First-principles data

Formula  Symmetry  Theory  Remark  Formation energy [eV/atom]  experimental value
La8P4SeS2  C2/m, no. 12  BEEF-vdW  -  -1.74  -
BaCaZn4O6  C2/m  vdW-DF2  doubtful: it includes the strain energy of another functional's geometry  -2.09  -
Ga5AsNSb3  Cm  SevenNet-0 (machine-learned potential)  -  -0.06  -
Ni6MnTa  P4/mmm, no. 123  BEEF-vdW  -  -0.25  -
Pd2SrGe2  I4/mmm, no. 139  r2SCAN+rVV10  doubtful: it includes the strain energy of another functional's geometry  -0.74  -
Ca2TiSiSe2O12  C2  MACE-MPA-0 (machine-learned potential)  -  -2.14  -
InAu3Sb2  I4/mmm, no. 139  r²SCAN  -  -0.10  -
TiIrZn2  P21/m  GGA-PBEsol  -  -0.43  -
KLaZr2O6  I-42m  GGA-PBEsol  -  -3.26  -
CrHfAs  P-62m, no. 189  r²SCAN  -  -0.57  -
ZrZn2F8  C2/m, no. 12  GGA-PBEsol  -  -2.89  -
VPdTe4  Cm  r2SCAN+D3(BJ)  -  -0.35  -
Al3Fe2Mn  P4/mmm, no. 123  GGA-PBEsol  -  -0.31  -
CuMgCa  P-62m, no. 189  r²SCAN  -  -0.09  -
BiY4Mg3  R-3m, no. 166  r2SCAN+SOC  doubtful: it includes the strain energy of another functional's geometry  -0.29  -
Al7Ni2Co3Pt2  P2/m, no. 10  SevenNet-l3i5 (machine-learned potential)  -  -0.75  -
Ti4Pb2O9Cl2  C2/m, no. 12  DFT-LDA  -  -2.85  -
Ni8PdAgSr2  P-6m2, no. 187  GGA-PBEsol  -  -0.01  -
La4Po3Te  Pm-3m, no. 221  GGA-PBEsol  -  -1.34  -
Co3FeSc4  I4/mmm, no. 139  HSE  doubtful: it includes the strain energy of another functional's geometry  -0.06  -
Ge4Si  I41/amd, no. 141  r²SCAN  -  0.01  -
HfNi2Si2  P4/nmm  vdW-DF2  doubtful: it includes the strain energy of another functional's geometry  -0.42  -
Sc2Co4MgZn  Amm2  vdW-DF-cx  doubtful: it includes the strain energy of another functional's geometry  -0.17  -
Cu2MgI4  I-42m, no. 121  PET-MAD-S 1.6 (machine-learned potential)  -  -0.74  -
CuAgTeO  P4/nmm, no. 129  MACE-MPA-0 (machine-learned potential)  -  -0.29  -
Zn3CdHgSeTe4  Pm  r²SCAN  doubtful: it includes the strain energy of another functional's geometry  -0.49  -
lithium zirconate  Cmmm, no. 65  GGA-PBEsol  -  -2.83  Li2ZrO3 (C2/c): formation enthalpy -1760.2 kJ/mol, or -3.0405 eV/atom (298.15 K)
Pb4Mg4TeS3Se4  P1, no. 1  DFT-LDA  doubtful: it includes the strain energy of another functional's geometry  -0.92  -
Au8Sn  I4/mmm  PET-OMat-S (machine-learned potential)  -  -0.03  -
Ta5Mo4Ni  P4/mmm  r²SCAN  -  -0.17  -
Zn2CdPbSe4  I-4, no. 82  vdW-DF2  doubtful: it includes the strain energy of another functional's geometry  -0.57  -
Ga2Cs4H8ClF  I4/mmm, no. 139  HSE  -  -0.54  -